(100)-oriented RuGdSi surface [P4/nmm], 8.3 Å thick film by GGA-PBEsol -> computed E$_{gap}$ 0.00 eV
SnMgF$_{6}$ [R$\bar{3}$], bismuth substitutional on tin, 1 of 4 replaced by GGA-PBEsol -> energy of substitution 2.86 eV
(010)-oriented CrMo surface [Cmmm], 6.4 Å thick film by TASK (remark: doubtful) -> near-Fermi-level density of states (DOS, window half-width ≈ 0.2 eV) 0.692 states/eV per atom, spin polarisation near the Fermi level -43.32 %, maximum local spin moment 3.252 μ_B
La2Co2GeSi [P4mm] by HSE (remark: doubtful: it relaxed to a cell whose proportions differ from the given one's by over 8%) -> magnetization M 0.62 Bohr magnetons per atom
Mo$_{2}$W$_{2}$Ta [R$\bar{3}$m], vanadium substitutional on tungsten, 1 of 14 replaced by HSE -> energy of substitution -0.22 eV
SnV$_{2}$ZrSe$_{8}$ [P2/m] by SOGGA -> near-Fermi-level density of states (DOS, window half-width ≈ 0.4 eV) 0.635 states/eV per atom, spin polarisation near the Fermi level 58.80 %, maximum local spin moment 1.293 μ_B
Mg2MnSe3 [Imm2], (100) surface, 8.4 Å film by HSE (remark: not the ground state) -> maximum local spin moment 4.517 μ_B
Co$_{12}$WTa$_{2}$ [I4/m] by GGA-PBEsol -> near-Fermi-level density of states (DOS, window half-width ≈ 0.4 eV) 1.337 states/eV per atom, spin polarisation near the Fermi level -19.30 %, maximum local spin moment 0.950 μ_B, enthalpy of mixing ΔH$_{mix}$ from the I4/m end members TaCo$_{4}$ and WCo$_{4}$ 0.533 meV per atom
Ti2Ta2Zn [Fmmm], (010) surface, 4.3 Å film by r²SCAN -> computed E$_{gap}$ 0.00 eV
Pb$_{4}$Mg$_{3}$S$_{3}$Se$_{4}$ [Cm], antimony substitutional on selenium (site 4 of 4), 1 of 12 replaced by GGA-PBEsol -> energy of substitution 2.21 eV
MnNi6Cd [P4/mmm] by r²SCAN -> magnetization M 0.83 Bohr magnetons per atom
ZnAgMgSr [R3m] by GGA-PBEsol (remark: without LO-TO splitting) -> highest phonon wavenumber at q = 0 (without LO–TO splitting) 272 cm^-1